Compound; Space group; System; Functional; Remark; Result
tetragonal GeSi4C4Sn; #82; -; TASK; -; hole effective mass (harmonic mean over directions) 0.673 m_0
monoclinic Sc2GeSe4; #12; -; PBEsol; -; hole effective mass (harmonic mean over directions) 0.501 m_0
monoclinic La2SiO5; #15; +3% (001) biaxial strain, out-of-plane dimension fixed; PBEsol; doubtful; hole effective mass (harmonic mean over directions) 2.580 m_0
rhombohedral GaS; #166; +2% (10-10) biaxial strain, out-of-plane dimension fixed; rev-vdW-DF2; -; "hole effective mass (harmonic mean over directions) 0.419 m_0; ΔE vs. the undeformed cell 3.532 meV/atom; average in-plane stress (σ_xx + σ_yy)/2 (tensile > 0) 1.447 GPa"
monoclinic Ge4SeTe3; #6; +1.6% strain applied along the [100] axis; r2SCAN+rVV10; doubtful: the gap is so narrow that the bands may be inverted; hole effective mass (harmonic mean over directions) 0.127 m_0
Pb2Ti4O9F2; C2/m; +2% biaxial strain in the (010) plane; r2SCAN; doubtful; hole effective mass (harmonic mean over directions) 3.285 m_0
tetragonal SnPb2SiAs4; #82; -; r2SCAN; doubtful; hole effective mass (harmonic mean over directions) 0.513 m_0
rhombohedral NbTlBa2O6; #148; -; PBEsol; doubtful; hole effective mass (harmonic mean over directions) 0.775 m_0
rhombohedral Al2Ga3In2P7; #160; +0.75% strain applied along the [1-100] axis; PBEsol; -; "hole effective mass (harmonic mean over directions) 0.279 m_0; ΔE vs. the undeformed cell 0.413 meV/atom; longitudinal stress in uniaxial tension (+) or compression (−) 0.858 GPa"
MgCdZn2S4; I-42m; +2.25% biaxial strain in the (001) plane, other dimensions held; r2SCAN; -; "hole effective mass (harmonic mean over directions) 0.485 m_0; ΔE vs. the undeformed cell 9.091 meV/atom; average in-plane stress (σ_xx + σ_yy)/2 (tensile > 0) 3.014 GPa"
trigonal MgTlSbBr6; #149; -; GLLB-SC; -; hole effective mass (harmonic mean over directions) 2.075 m_0
cubic Ba3GeO5; #215; -; MS2; doubtful; hole effective mass (harmonic mean over directions) 1.032 m_0
α-Al4SiC4; -; biaxial ε_∥ = -2%, (0001) plane; PBEsol; -; "hole effective mass (harmonic mean over directions) 1.034 m_0; ΔE vs. the undeformed cell 14.80 meV/atom; average in-plane stress (σ_xx + σ_yy)/2 (tensile > 0) -10.29 GPa"
monoclinic SOI2; #11; -; LDA; doubtful; "hole effective mass (harmonic mean over directions) 1.346 m_0; G_Hill 15.83 GPa; Young's modulus (Voigt–Reuss–Hill average) 39.60 GPa; isotropic Poisson ratio (VRH) 0.251"
orthorhombic Pb2SrBa3O8; #38; lattice parameters set to Ba3SrSn2O8 values; PBEsol; doubtful; hole effective mass (harmonic mean over directions) 0.575 m_0
Li2HgSiSSe3; Cm; -; r2SCAN; doubtful; hole effective mass (harmonic mean over directions) 1.098 m_0